gaseous pyrazine by binary-encounter-Bethe (BEB) theory on G0W0 levels//ωB97X-D3(BJ) (remark: not checked against measurements) => total ionization cross section at an incident electron energy of 70 eV 12.3 Å², total ionization cross section at an incident electron energy of 100 eV 12.1 Å², total ionization cross section at an incident electron energy of 200 eV 9.79 Å², total ionization cross section at an incident electron energy of 500 eV 5.83 Å², total ionization cross section at an incident electron energy of 1000 eV 3.55 Å²
tetragonal SrTiO$_3$ (space group I4/mcm), Mn$_{\mathrm{Ti}}$ defect, charge -1, spin 2, about C1 symmetry, nucleus: Ti with 6 O at 1.80 to 2.05 Å, 3.89 Å from the atom with the most spin by PBEsol on HSE06 geometries (remark: some of the distortion may be the host's own) => spin density integrated over the atom's Voronoi cell 0.043 electrons
gaseous AsCl2(OiPr)⁺, doublet, cation of: dichloro(isopropoxy)arsine by ωB97X-D3(BJ) (remark: the ion is at best metastable) => highest Cl Hirshfeld spin population 0.17, Hirshfeld spin population on the isopropoxide ligand 0.23
α-cristobalite SiO2(101) with 4.9 single silanols per nm², reaction O-W(NtBu)2(NMe2)* + NH3 → O-W(NtBu)(NH2)(NHtBu)(NMe2)* (addition across a double bond; following O-H* + W(NtBu)2(NMe2)2 → O-W(NtBu)2(NMe2)* + HNMe2; the grafted W is bonded to one O of the surface), 1.63 nm² cell by r2SCAN+rVV10 (remark: not checked against measurements) => reaction energy relative to the separated reactants 0.13 eV, reaction energy referenced to the separated reactants, for the most favourable site found -0.32 eV
gaseous GaH(OtBu), name: (tert-butoxo)hydridogallium by G0W0@ωB97X-D3(BJ)//ωB97X-D3(BJ) (remark: not checked against measurements) => binding energy of occupied level 13, counted from the highest, with levels of like energy grouped 15.4 eV, binding energy of occupied level 14, counted from the highest, with levels of like energy grouped 16.0 eV, binding energy of occupied level 15, counted from the highest, with levels of like energy grouped 18.4 eV, binding energy of occupied level 16, counted from the highest, with levels of like energy grouped 18.4 eV, binding energy of occupied level 17, counted from the highest, with levels of like energy grouped 22.4 eV, binding energy of occupied level 18, counted from the highest, with levels of like energy grouped 24.7 eV
amorphous In-Ga-Zn oxide (In:Ga:Zn = 3:1:1), O atom (of those within 4 Å) whose 1s level changes most at an O vacancy holding one H (charge -1; with two electrons trapped on metals) by LAK on r2SCAN geometries (remark: such values missed their lab check; a learned potential made the glass; most sites may ionize in a larger cell; some sites aren't minima in HSE06; some sites include a lasting rearrangement of the glass; most sites are probably less stable than at charge +1) => site-averaged ¹⁷O quadrupolar coupling magnitude abs(C_Q) over 4 sites bonded to 3 In 3.98 MHz, 3-site mean of the magnitude of C_Q = eQV_zz/h for O-17 bound to 3 In and 1 Ga 2.24 MHz, 5-site mean of the magnitude of C_Q = eQV_zz/h for O-17 bound to 3 In and 1 Zn 2.44 MHz, site-averaged ¹⁷O quadrupolar coupling magnitude abs(C_Q) over 3 sites bonded to 4 In 2.13 MHz
interstitial Mg in amorphous Ga$_2$O$_3$, charge +2, Fermi level at mid-gap, mean over cells' lowest sites by DD-PBE0 on r2SCAN geometries (remark: not checked against measurements; a learned potential made the glass) => insertion energy relative to an isolated Mg atom -6.99 eV
bare (0001)-oriented ruthenium surface, C atom (bonded to H and 2 C, and to Ru of the surface; one of 4 alike) of intact adsorbed NiCp2, coverage 0.99 per nm² by RPBE ΔSCF on r2SCAN+rVV10 geometries (remark: its lab check passed, but had no case like this; partly dissociated, with a bond stretched by over 18%) => C 1s BE (vs. E$_F$, one-point calibration to experiment) 283.91 eV